Computed values

compound, symmetry, case, functional, remark, calculated band gap Eg [eV], measured
orthorhombic yttrium diselenide, Immm, -, DFT-LDA, doubtful: the gap is so narrow that the bands may be crossed or inverted, 0.10, -
tetragonal ordered Hg0.2Mg0.8S, I-4, +1.5% strain applied along the [110] axis, hybrid DFT (HSE06), -, 3.42, -
BaRa2In3Si3H3, R3, -, revPBE0, -, 1.68, -
cubic AlCr4CuSe8, F-43m, +1% strain applied along the [110] axis, hybrid DFT (HSE06), -, 0.94, -
Ag2ZnSiSSe3, Cm, -1.2% biaxial strain in the (001) plane, hybrid DFT (HSE06), -, 2.01, -
orthorhombic thallium lead iodide, Pnma, -, GW (G₀W₀@r2SCAN), -, 3.27, TlPbI3 (perovskite-like): band gap 2.3 eV
rhombohedral C3Ga2Hf5, R-3m, "+1.6% biaxial strain in (10-10), no Poisson relaxation", DFT (PBEsol), -, 0.00, -
BaCaZn2, R3m, -, hybrid DFT (HSE06), -, 0.00, -
orthorhombic Ag7Al, Fmmm, +3% shear deformation between [010] and [100], hybrid DFT (HSE06), -, 0.00, -
AgTeO3, P21/m, -, B1WC, -, 2.38, -
orthorhombic Au3La4Li, Pmm2, -, DFT-LDA, -, 0.00, -
Li4Sr4As3P, Pm, at 1 GPa, BEEF-vdW, -, 1.22, -